Simulation summary

crystal	system	theory	remark	result
gas-phase reaction SiH2Br2 + HF → SiH2FBr + HBr	-	PBE0-D3(BJ)	not checked against measurements; the barrier from the reactants' complex may be much higher	single-step enthalpy barrier at 298 K from separated reactants 92.9 kJ mol⁻¹; activation entropy ΔS‡ at 298 K and 1 bar, elementary step, referenced to the isolated reactants -135 J/(mol K)
gas-phase reaction MoOCl4 + Si(NH2)(OSiH3)3 → MoO(NHSi(OSiH3)3)Cl3 + HCl	second reactant: a molecular model of an amino group on oxide; surface modeled: silicon oxynitride	ωB97M-V//ωB97X-D3(BJ)	not checked against measurements	enthalpic barrier at 298 K from infinitely separated reactants along the singlet reaction path 15.7 kJ mol⁻¹
gas-phase CH3OH activation by Ru(C6H6) through oxidative addition to yield RuH(C6H6)(CH3O)	-	PBE0-D3(BJ)//ωB97X-D3(BJ) (ωB97X-V for some structures)	the same calculation in ωB97M-V missed its lab check on activation energies	enthalpy barrier at 298 K with respect to the free reactants on the triplet potential energy surface 26.5 kJ mol⁻¹
gas-phase abstraction Ir(EtCp)(cod) + CH3 → Ir(cyclo[C(CHCH3)CHCHCHCH])(cod) + CH4	cod: 1,5-cyclooctadiene	r2SCAN-D4//ωB97X-D3(BJ)	the same calculation in ωB97M-V missed its lab check on activation energies	activation enthalpy at 298 K relative to the separated reactants on the doublet surface 20.2 kJ mol⁻¹
gas-phase reaction GeMe3(vinyl) → GeHMe3 + C2H2	-	r2SCAN-D4//PBE0-D3(BJ)	not checked against measurements	ΔH‡ (298 K), one step 333.4 kJ mol⁻¹
gas-phase abstraction Ru(CH3)Cp(CO)2 + H → Ru(CH2)Cp(CO)2 + H2	-	PW6B95-D3(BJ)//ωB97X-D3(BJ)	the same calculation in ωB97M-V missed its lab check on activation energies	activation enthalpy at 298 K relative to the separated reactants on the doublet surface 16.8 kJ mol⁻¹
gas-phase protolysis Ru(EtCp)(dmpd) + HCOOH → Ru(EtCp)(HCOO) + Hdmpd	Hdmpd: 2,4-dimethyl-1,3-pentadiene, dmpd: 2,4-dimethylpentadienyl	r2SCAN-D4//ωB97X-D3(BJ)	the same calculation in ωB97M-V missed its lab check on activation energies; the saddle lies below the separated products; part of the path wasn't followed, so the barrier may be higher	enthalpic barrier at 298 K from infinitely separated reactants along the singlet reaction path 43.7 kJ mol⁻¹
gas-phase reaction Ta(NtBu)(NEt2)3 + H2 → Ta(NtBu)H(NEt2)2 + HNEt2	-	r2SCAN-D4//PBE0-D3(BJ)	not checked against measurements	single-step enthalpy barrier at 298 K from separated reactants 100.0 kJ mol⁻¹